GGA-PBE predicts that Sc₂GaBi₃ in P-6m2, no. 187 has a theoretical density of 7.540 g/cm^3, a ⟨dNN⟩ of 2.996 Å, a unit-cell parameter a of 4.662 Å, a length of lattice vector c of 9.204 Å and a Ga-site bond length averaged over the 8 nearest neighbours of 3.086 Å.
GGA-PBE gives an atomically thin sheet of HfZrS₂Se₂ (in-plane strain: +1%, biaxial) a ⟨dNN⟩ of 2.619 Å, a thickness between the outermost atoms of 3.214 Å, a shortest bond length from Hf to its first coordination sphere of 2.577 Å and a d_max from Hf to its first coordination shell of 2.700 Å.
GGA-PBE predicts that rocksalt HfN in Fm-3m, no. 225 (-1.2% equibiaxial strain in (001)) has a DOS near EF (about ±0.2 eV) of 0.292 states/eV per atom and an average electron speed at the Fermi level of 11.10 10⁵ m/s.
r2SCAN+D3(BJ) predicts that Janus SnSSe in P3m1 (P3m1 order with 50% unlike pairs) has an average volume per atom of 24.6 A^3/atom.
GGA-PBEsol gives HfZr2NbN4 in Cmmm (+1.5% biaxial strain in the (001) plane) a d_max from Nb to its first coordination shell of 2.319 Å and a perpendicular strain ε⊥ along the (001) normal of -1.014 %.
PET-MAD-S 1.6 (machine-learned potential) predicts that Au₃In₃N₂As₂ in P4mm, no. 99 has an average volume per atom of 19.8 A^3/atom.
PET-MAD-S 1.6 (machine-learned potential) gives ZrReSi in P-62m, no. 189 (pressurized to 3 GPa) an average volume per atom of 15.8 A^3/atom.
GGA-PBE gives Na3NbO8 in I-42m (-2% biaxial strain in the (001) plane) an average volume per atom of 12.9 A^3/atom.